crystal; symmetry; system; theory; remark; substitution energy E_sub [eV]
SrCuO2; Cmcm, No. 63; point defect Rb_Sr, site fraction 1/8; optB88-vdW; doubtful: it includes the strain energy of another functional's geometry; 3.3